Calculated properties

When ordered BeHg0.5Zn0.5TeSe (space group Cm) is calculated with MACE-MPA-0+D3(BJ) (machine-learned potential), the max. Γ phonon freq. (computed cell) is 505.9 cm-1 and the enthalpy of mixing ΔH_mix from the P3m1 end members Be2HgZnTe4 and Be2HgZnSe4 is 26.60 meV/atom.
When Ba3PbV2O8 (barium lead vanadium oxide) (space group Amm2) is calculated with MACE-MPA-0 (machine-learned potential), the max. Γ phonon freq. (computed cell) is 615.6 cm-1 and the enthalpy of mixing ΔH_mix from the I4/mmm end members Ba2VO4 and Pb2VO4 is -3.680 meV/atom.
We ran DFT-PBEsol on PbGeGa2F10 (space group C2) and found that its max. Γ phonon freq. (computed cell) is 617.8 cm-1.
We ran DFT-HSE06 on Ba3Fe2SnO9 (barium iron tin oxide) (space group P-3m1) and found that its max. Γ phonon freq. (computed cell) is 718.0 cm-1 and its highest spin magnetic moment among all atomic sites is 3.730 μB.
When Ta3Ti3In2 intermetallic (space group I4mm) is calculated with PET-OMAD-S (machine-learned potential), the max. Γ phonon freq. (computed cell) is 241.1 cm-1 and the enthalpy of mixing ΔH_mix from the P4/mmm end members Ti3In and Ta3In is 73.74 meV/atom.
We ran DFT-PBEsol on AuAgN2O6 (space group P2) and found that its max. Γ phonon freq. (computed cell) is 1414 cm-1.
We ran SevenNet-0 (machine-learned potential) on zinc-blende CuCl (space group F-43m) and found that its max. Γ phonon freq. (computed cell) is 249.3 cm-1.
When Cs2Br2Cl3F (space group P3m1) is calculated with SevenNet-l3i5+D3(BJ) (machine-learned potential) (remark: doubtful: it relaxed to a cell whose proportions differ from the given one's by over 8%), the max. Γ phonon freq. (computed cell) is 335.5 cm-1.
We ran MACE-MPA-0 (machine-learned potential) on Zn2Ca2SO3 (space group Pmm2) and found that its max. Γ phonon freq. (computed cell) is 457.7 cm-1.
We ran PET-MAD-S 1.6 (machine-learned potential) on ordered Mg0.4Cd0.3Hg0.3S0.2Se0.8 (space group Pm) and found that its max. Γ phonon freq. (computed cell) is 326.0 cm-1 and its enthalpy of mixing ΔH_mix from the R3m end members Mg2Cd3SSe4 and Mg2Hg3SSe4 is 0.722 meV/atom.
When Pt8CuAg3 intermetallic (space group P-4m2) is calculated with EAM (force field), the max. Γ phonon freq. (computed cell) is 220.4 cm-1.
When ordered SnGe0.5Si1.5N4 (space group Cc) is calculated with DFT-r2SCAN, the max. Γ phonon freq. (computed cell) is 997.4 cm-1 and the enthalpy of mixing ΔH_mix from the Cc end members Ge3Si3N8 and Sn3Si3N8 is -25.58 meV/atom.